Simulation summary

DFT-r2SCAN gives Y₄SiS₃ [#139] a shear modulus of 59 GPa and an elastic modulus of 145 GPa. PBEsol+DMFT at 600 K with a fixed double counting, paramagnetic gives α-Ta2C [P-3m1] a paramagnetic DMFT band gap of 0.0 eV, a DMFT mass enhancement of 1.06, a coefficient of the T-linear electronic heat capacity per formula unit in DMFT of 1.7 mJ/(mol K²), a largest equal-time local moment ⟨m_z²⟩^(1/2) from dynamical mean-field theory (DMFT) of 1.64 μB and a largest long-lived local moment along one axis in paramagnetic DMFT of 0.00 μB. As measured, it has a band gap of 0 eV (a metal, no gap). r2SCAN+rVV10 gives NaAg4F5 [I4/m] a volume of 13.4 Å3/atom. DFT-r2SCAN predicts that Mn2Al [I4/mmm] (temperature: 300) (remark: without scattering by electrons or spins; metallic, and in good metals electrons carry most of the heat; the lattice part leaves out scattering by electrons, so may be too high) has a lattice thermal conductivity along the most conductive direction at 300 K (BTE, r2SCAN) of 21.96 W/(m·K), an isotope-pure κph at T = 300 K, averaged over directions (BTE, r2SCAN) of 19.60 W/(m·K), a lattice thermal conductivity along the a axis at 300 K from the Boltzmann transport equation with r2SCAN of 21.96 W/(m·K), a κ_lat,b (300 K, BTE, r2SCAN) of 21.96 W/(m·K) and a lattice thermal conductivity κL in the c direction at 300 K from the phonon BTE with the r2SCAN functional of 14.88 W/(m·K). DFT-r2SCAN predicts that the (211) surface of Sc4Ir7Ge6 [Im-3m] has a work function Φ of 4.25 eV. DFT-r2SCAN gives MnIr2Al4 [R-3m] a computed energy gap of 0.00 eV. r2SCAN+rVV10 predicts that the (021) surface of dittmarite-type KMgPO₄·H₂O (remark: perhaps lowered by a distortion) has a surface energy σ of 0.73 J/m^2. DFT-r2SCAN gives Cu₂ZnSiSe₃S [#1] an enthalpy of formation of -0.54 eV/atom. r2SCAN+U predicts that Ba₃Fe₂O₆ [#14] has an enthalpy of formation of -2.42 eV/atom. DFT-r2SCAN predicts that the (100) surface of MoPd₈ [#139] has a work function Φ of 4.81 eV. DFT-r2SCAN gives Ni [Fm-3m] a shear modulus of 108 GPa and an elastic modulus of 279 GPa. When it is measured, the shear modulus is 80 GPa and the Young's modulus is 214 GPa (293 K). DFT-HSE06 gives Sr₃Ta₂O₈ [#166] a computed energy gap of 5.74 eV.